{"compound": "thermal ALD of TiSi2 on Si/Ti-terminated C54-TiSi2(131) (axes a < b < c) from Ti(CH3)2Cp2, then Si3H8", "system": "doses: 10 Pa for 2 s then 100 Pa for 10 s, with 5 s purges", "method": "a mean-field microkinetic model on optB88-vdW//rev-vdW-DF2 (worse than guessing on published processes)", "remark": "this model missed its lab check; the model has no sink for the precursor's carbon, so any that stays limits growth; saturation is unsure, as dense layers rebuild the surface; no growth of TiSi2, with solid C favoured; that may be false, as this functional puts deposition too far uphill", "net Si atom uptake per ALD cycle at 100 °C [atoms/nm²]": 0.00, "net Ti atom uptake per ALD cycle at 100 °C [atoms/nm²]": 0.00, "net Si atom uptake per ALD cycle at 200 °C [atoms/nm²]": 0.00, "net Ti atom uptake per ALD cycle at 200 °C [atoms/nm²]": 0.00, "net Si atom uptake per ALD cycle at 300 °C [atoms/nm²]": 0.00, "net Ti atom uptake per ALD cycle at 300 °C [atoms/nm²]": 0.00}
{"compound": "thermal ALD of ZrSi2 on Si-terminated ZrSi2(021) (axes c < a < b) from ZrI4, then SiH2Cl2", "system": "doses: 10 Pa for 2 s then 100 Pa for 10 s, with 5 s purges", "method": "a mean-field microkinetic model on r²SCAN+rVV10//rev-vdW-DF2 (worse than guessing on published processes)", "remark": "this model missed its lab check; some by-products' volatility is assumed; no growth of ZrSi2; that may be false, as this functional puts deposition too far uphill", "net Si atom uptake per ALD cycle at 400 °C [atoms/nm²]": 0.040, "net Zr atom uptake per ALD cycle at 400 °C [atoms/nm²]": 0.020}